Simulation summary

amorphous In-Ga-Zn oxide (In:Ga:Zn = 1:1:4), O atom (neighbours Zn at 1.94 Å (which has 3 O), Zn at 1.95 Å (4 O), In at 2.07 Å (6 O), Zn at 2.17 Å (5 O); 3.28 Å from the defect) at an O vacancy (charge +1; the missing O was bonded to 4 Zn; nearest metals Zn at 1.8 Å, Zn at 1.9 Å, Zn at 2.0 Å, Zn at 3.0 Å and Zn at 3.3 Å) / HSE06 on r2SCAN geometries (remark: a learned potential made the glass; it may ionize in a larger cell; this form is never the stable one in HSE06) / s-orbital spin population in the atom's PAW sphere 0.006 electrons / on-site p spin magnetisation within the PAW radius 0.026 electrons
wurtzite AlN doped with O (12.5% of anion sites), charge-compensated by cation vacancies (4.17% of cation sites), no external stress, supercell composition Al46N42O6 / PBEsol / ε_⊥(0) relative to c at fixed strain 7.83 / static dielectric tensor component ε_33 at fixed strain 10.56
amorphous SiO2 surface with OH at an areal density of 4.1 nm⁻², Si atom (in a molecule with no bond to the surface; bonded to 2 H and 2 N) of intact adsorbed SiH2(NHtBu)2, adsorbed at an areal density of 0.69/nm² / PBEsol ΔSCF on r2SCAN+rVV10 geometries (remark: not checked against measurements; one small patch, and a learned potential made the glass; the surface is metastable, as it has a lower form) / core-level Si 2p3/2 binding-energy shift (relative to Si bonded to 2 H and 2 N in gaseous SiH2(NHtBu)2) 0.11 eV
O interstitial in a TiN(001)-electroded amorphous Al2O3 stack with 5.2 extra O atoms per nm² of area, N = 8.6×10¹³ cm⁻², 2.1 Å from the electrode's outermost plane at interface 2 / HSE06 (remark: one site in one model; the defect moves or rebonds away from this site; includes another atom's leaving its site) / ΔN_Bader of the electrode due to the defect (positive for electrons gained) -1.55 / oxygen Bader charge -1.42 e
non-crystalline Al2O3, reaction Al-O + NH3 → Al-NH2 + H-O of one molecule with one Al-O bond, bond selected as typical, Al–O distance 1.82 Å, first shell of 5 O for the attacked Al and 3 Al for the leaving O, Al–O–Al angles involving the bond 118°, 132° / transition-state theory on r2SCAN+rVV10 (remark: not checked against measurements; a learned potential made the glass; other bonds change too; the search is unsure in glasses with a metal; the attacked bond doesn't fully break; no tunnelling or back reaction) / reaction rate per bond at 400 °C in equilibrium with a gas reservoir at 1 bar (log10 of the value in s⁻¹) -14.8 / reaction rate per bond at 900 °C in equilibrium with a gas reservoir at 1 bar (log10 of the value in s⁻¹) -6.6
bare (111)-oriented rhodium surface, surface Rh atom (bonded to 9 Rh; level with the surface's top heavy atom; one of 16 alike) / PBEsol ΔSCF on r2SCAN+rVV10 geometries / Rh 3d5/2 core-level binding energy relative to E_F (calibrated against one experimental peak) 306.78 eV / Rh 3d5/2 binding energy shift relative to the substrate peak -0.44 eV
bare NiAl(110), surface Ni atom (bonded to 6 Al and 4 Ni, and to Si of the adsorbate; 0.1 Å below the adsorbate-free surface's top heavy atom) beside reacted trisilylamine (split into H7NSi3 (on Al and Ni) and 2 × H (on Ni)), coverage 1.08 per nm² / r2SCAN on r2SCAN+rVV10 geometries (remark: other products may be lower) / ground-state partial charge on Ni from Bader analysis -1.80 e / Bader charge on Ni in the core-hole state, including the charge of the hole -0.98 e
Al5W (amorphous), quenched from the melt / LDA on PBEsol geometries (remark: a learned potential made the glass) / N(E_F) 0.40 states/(eV atom) / energy above the P6322 crystal 0.197 eV/atom
wurtzite cadmium monosulfide (space group P6_3mc, hexagonal), substitutional arsenic impurity at the sulfur site / r2SCAN+rVV10 (remark: this charge state isn't settled) / Q_Bader(As), q = +1 -0.42 e
HF(a) + O(a) → OH(a) + F(a) on Ir(211) / rev-vdW-DF2 / F–H distance in the transition state, breaking bond 1.09 Å / hydrogen-oxygen distance in the activated complex (bond being formed) 1.32 Å / TS imaginary mode frequency with a frozen slab (absolute value) 347 1/cm / total net Bader charge of the adsorbed species in the TS geometry -0.90 e / ZPE difference between transition state and initial state -0.03 eV
YNiGe2 (space group Cmcm, orthorhombic), structure optimized with r2SCAN, axes chosen so that b > c > a / LAK / ballistic conductance per unit area across the (001) plane 0.556 ×10¹⁵ S/m² / ballistic conductance per unit area across the (100) plane 0.530 ×10¹⁵ S/m² / ballistic conductance per unit area across the (010) plane 0.385 ×10¹⁵ S/m² / ballistic conductance per unit area across the (110) plane 0.527 ×10¹⁵ S/m² / ballistic conductance per unit area across the (101) plane 0.535 ×10¹⁵ S/m² / ballistic conductance per unit area across the (011) plane 0.551 ×10¹⁵ S/m²
reaction Al(Me-amd)Cl* → Al(Me-amd)* + Cl* on Al-terminated RuAl(100), Me-amd: N,N'-dimethylacetamidinate / harmonic transition-state theory on RPBE//rev-vdW-DF2 / decadic logarithm of the forward rate coefficient in s⁻¹ at 200 °C 7.8 / decadic logarithm of the forward rate coefficient in s⁻¹ at 300 °C 8.9 / decadic logarithm of the forward rate coefficient in s⁻¹ at 400 °C 9.6 / lg(k_rev/s⁻¹) at 300 °C, site-normalised, unit coverages 10.4